Calculated properties

| crystal | symmetry | system | functional | remark | result |
|---|---|---|---|---|---|
| LiBeP | P4/nmm | - | ensemble Monte Carlo (on r²SCAN's valleys corrected by HSE06) | - | mean velocity of electrons over their first 50 nm at 100 kV/cm 1.61 10⁷ cm/s; drift velocity of electrons at 100 kV/cm 1.69 10⁷ cm/s |
| Ga₂Se₅ | Pnn2, No. 34 | bands: hse06, direction: fastest, kelvin: 300, field: 100, length: 50, height: 0.38 | ensemble Monte Carlo (on r²SCAN's valleys corrected by HSE06, with an input set by hand) | with an input chosen by hand | mean velocity of electrons over their first 50 nm at 100 kV/cm 0.76 10⁷ cm/s; electron mobility along the field by Monte Carlo 87 cm²/(V s) |
| AgHg₂GaS₄ | I-42m, No. 121 | bands: hse06, direction: fastest, kelvin: 300, field: 100, length: 50, alpha: 0.98 | ensemble Monte Carlo (on r²SCAN's valleys corrected by HSE06, with an input set by hand) | with an input chosen by hand | mean velocity of electrons over their first 50 nm at 100 kV/cm 3.46 10⁷ cm/s; electron mobility along the field by Monte Carlo 660 cm²/(V s) |
| AgAlSnSe₄ | I-4, No. 82 | bands: hse06, direction: fastest, kelvin: 300, field: 100, length: 50 | ensemble Monte Carlo (on r²SCAN's valleys corrected by HSE06) | - | mean velocity of electrons over their first 50 nm at 100 kV/cm 1.65 10⁷ cm/s; electron mobility along the field by Monte Carlo 580 cm²/(V s) |
| cubic spinel ZnIn₂S₄ | - | bands: hse06, direction: fastest, kelvin: 300, field: 100, length: 50, height: 0.7 | ensemble Monte Carlo (on r²SCAN's valleys corrected by HSE06, with an input set by hand) | with an input chosen by hand | mean velocity of electrons over their first 50 nm at 100 kV/cm 2.31 10⁷ cm/s; electron mobility along the field by Monte Carlo 570 cm²/(V s) |
| InGeS3 | P-31m | - | ensemble Monte Carlo (on r²SCAN's valleys corrected by HSE06) | - | mean velocity of electrons over their first 50 nm at 100 kV/cm 1.99 10⁷ cm/s; drift velocity of electrons at 100 kV/cm 1.15 10⁷ cm/s |
| HgZn₂Se₃ | Imm2, No. 44 | bands: hse06, direction: fastest, kelvin: 300, field: 100, length: 50 | ensemble Monte Carlo (on r²SCAN's valleys corrected by HSE06) | - | mean velocity of electrons over their first 50 nm at 100 kV/cm 4.00 10⁷ cm/s; electron mobility along the field by Monte Carlo 1100 cm²/(V s) |
| wurtzite InP | P63mc | - | ensemble Monte Carlo (on r²SCAN's valleys corrected by HSE06) | - | mean velocity of electrons over their first 50 nm at 100 kV/cm 5.05 10⁷ cm/s; drift velocity of electrons at 100 kV/cm 0.74 10⁷ cm/s |